Simulation summary

## trigonal ordered Hf0.25Zr0.75Sb0.5P0.5 [P3m1, No. 156], (11-20) surface plane, 5.7 Å thick film
GGA-PBEsol results
mean distance to the closest neighbouring atom: 2.564 Å
extent of the slab's atomic coordinates along the surface normal: 4.330 Å
minimum nearest-neighbour distance: 2.426 Å

## monoclinic ordered Zr0.5Ti0.5S2 [P2/m, No. 10], two-dimensional (2D) nanosheet, 1L nanosheet
HSE06+D3 results
mean distance to the closest neighbouring atom: 2.450 Å
thickness t measured between outermost atomic centres: 2.881 Å
lattice parameter a: 3.536 Å
b-axis length: 6.127 Å